Calculated properties

HSE gives Bi2Pd (Fm-3m) a N(E) within ~0.2 eV of EF of 0.322 states/eV per atom and a mean carrier speed at the Fermi energy of 9.117 10⁵ m/s. r²SCAN predicts that the (100) facet of La2Sc2Ge2N (I4/mmm) (slab thickness = 6.5 Å) has a N(E) within ~0.2 eV of EF of 0.846 states/eV per atom.